First-principles data

1. beta-KrF2 (space group P42/mnm), at 8 GPa: r²SCAN+rVV10 mean electron mass 0.75 m_e
2. Rb2TaSBr5 (space group I4mm, no. 107), in the Cs2TaSBr5 lattice: r²SCAN (remark: doubtful) mean electron mass 1.53 m_e
3. ScSeCl7 (space group P1), on the lattice of AlSeCl7: r²SCAN+D3(BJ) (remark: doubtful) mean electron mass 3.11 m_e
4. Sb2SO6 (space group Ccce, no. 68), in the Sb2SeO6 lattice: TASK mean electron mass 0.95 m_e